Calculated properties

Within TPSS, Y2InCu3O6 (yttrium indium copper oxide) (C2/m, No. 12) (remark: doubtful: it includes the strain energy of another functional's geometry) is found to have a formation energy referenced to the R-3m phases of YCuO2 and InCuO2 of 22.11 meV atom⁻¹.